Simulation summary

At the r2SCAN+U level, Mg2VWO6 (space group P1) shows an electron effective mass in a direction tilted 18 degrees from the a axis of 1.9 m0, an electron effective mass at 11° from the normal to the ab plane of 3.0 m0 and an effective mass m_n* for electrons 15° away from [1−10] of 6.1 m0. According to r2SCAN+U+rVV10, TlMn2In2Cl7 (space group C2/m) has an electron effective mass in a direction tilted 4 degrees from the a axis of 0.40 m0, an effective electron mass in the b direction of 0.55 m0 and an electron effective mass at 4° from the normal to the ab plane of 2.6 m0. At the r2SCAN+U+rVV10 level, KLiMnI4 (space group I-4) shows a m_e* in the ab plane of 1.7 m0 and an effective mass of electrons along the crystallographic c axis of 3.4 m0. At the r2SCAN level, Cd2V2O7 (space group P-1) shows an effective mass m_n* for electrons 16° away from [1−10] of 8.8 m0, an effective mass m_n* for electrons 12° away from [110] of 12 m0 and an electron effective mass at 11° from the normal to the ab plane of 21 m0. According to r2SCAN+rVV10, Tl4SnS4 (space group P21/c) has an effective mass m_n* for electrons 3° away from [101] of 0.44 m0, an effective electron mass in the b direction of 0.71 m0 and an electron effective mass in a direction tilted 21 degrees from the a axis of 1.3 m0. According to r2SCAN+rVV10, Y2OBr3 (space group C2/m) has an electron effective mass along a of 0.93 m0, an effective electron mass in the b direction of 1.1 m0 and an electron effective mass perpendicular to the ab plane of 11 m0. At the r2SCAN+U level, ZnMn(SeO4)2 (space group I-4m2) shows a m_e* in the ab plane of 0.43 m0 and an effective mass of electrons along the crystallographic c axis of 0.31 m0. According to r2SCAN, KTbP4O12 (space group P2_1) has an effective electron mass at 8° to the a* axis of 0.52 m0, an effective electron mass in the b direction of 0.55 m0 and an effective mass m_n* for electrons 8° away from the c axis of 0.57 m0.